Mo4CrMn3 (P4/mmm, no. 123), (001) plane strained biaxially by +3%, remaining dimensions unchanged
functional: DFT (PBEsol)
magnetization M: 0.33 Bohr magnetons per atom

MgRuCo2C (P4/mmm, no. 123), +1.5% biaxial strain parallel to (001)
functional: DFT (r2SCAN)
remark: doubtful: the run may have ended in a false, metastable or unconverged electronic or spin state
magnetization M: 0.58 Bohr magnetons per atom